Calculated properties

HSE06 run on TiO3 in P6322, on the lattice of IrO3 finished: density of states within about 0.2 eV of the Fermi energy = 0.124 states/eV per atom, spin polarization near the Fermi level = -100 %, highest spin moment of any atom = 0.693 Bohr magnetons
r2SCAN-L run on CaLaPd2As2 in P-3m1, #164 finished: density of states within about 0.2 eV of the Fermi energy = 0.293 states/eV per atom
r2SCAN-L run on HfZrPt2Ga4 in Amm2, at 12 GPa finished: density of states within about 0.2 eV of the Fermi energy = 0.342 states/eV per atom
vdW-DF3-opt2 run on Heusler TiFe2Sn in Fm-3m, #225, sheared by +1.8% between the [001] and [110] axes finished: density of states within about 0.2 eV of the Fermi energy = 0.276 states/eV per atom, Fermi velocity averaged over the Fermi surface = 1.534 10⁵ m/s, strain energy per atom = 1.521 meV/atom, tangential stress = 2.009 GPa
MS2 run on IrAu2 in I4/mmm finished: density of states within about 0.2 eV of the Fermi energy = 1.109 states/eV per atom, Fermi velocity averaged over the Fermi surface = 3.231 10⁵ m/s, highest spin moment of any atom = 0.005 Bohr magnetons
optB88-vdW run on CoWF6 in R-3 finished: density of states within about 0.2 eV of the Fermi energy = 0.744 states/eV per atom, spin polarization near the Fermi level = -100 %, highest spin moment of any atom = 2.399 Bohr magnetons
SG4 run on MgLuScIn in F-43m, #216, constrained to the MgLaScIn lattice finished: density of states within about 0.2 eV of the Fermi energy = 0.835 states/eV per atom, Fermi velocity averaged over the Fermi surface = 3.168 10⁵ m/s
HSE06 run on CaLaCuGa in F-43m, #216 finished: density of states within about 0.2 eV of the Fermi energy = 0.549 states/eV per atom, Fermi velocity averaged over the Fermi surface = 4.970 10⁵ m/s, GH = 26.62 GPa, Hill-averaged Young's modulus = 67.34 GPa, C11 = 72.83 GPa, C12 = 35.09 GPa